Computed values

Crystal & Symmetry & Functional & Remark & Configurational energy (P-4m2 ordering taken as zero) [meV/atom] \\
\hline
Cs2Pb2Cl3Br3 & Pmmm & PBE & doubtful: it includes the strain energy of another functional's geometry & -6.099 \\